DFT results

At the MS0 level, NiCs2BrCl5 (I4mm, no. 107) (remark: doubtful: the cell may not be fully relaxed) shows an electron effective mass m* of 1.33 m_e. At the r²SCAN level, Be3Hg3SeTe5 (P3m1) (+2% uniaxial strain along [0001], other dimensions held) shows a theoretical bandgap of 0.0 eV.